Calculated properties

Bi2SeTe2, sheet, -2% uniaxial strain in its plane, at right angles to a shortest lattice vector by DFT (PBE) (remark: doubtful) -> directionally averaged hole effective mass (harmonic mean) 0.418 mₑ
Al5 Bi1 P4 (space group I-4) by DFT (PBEsol) -> directionally averaged hole effective mass (harmonic mean) 0.316 mₑ, Hill-averaged shear modulus GH 40.15 GPa, VRH Young's modulus 102.3 GPa, C11 120.6 GPa, C12 48.63 GPa
NaCl-type sodium bromide by LDA+SOC -> directionally averaged hole effective mass (harmonic mean) 0.876 mₑ
Mo1 S2 Se2 W1 (space group P3m1), -1% biaxial strain in the (0001) plane by PBE+D3(BJ) -> directionally averaged hole effective mass (harmonic mean) 0.816 mₑ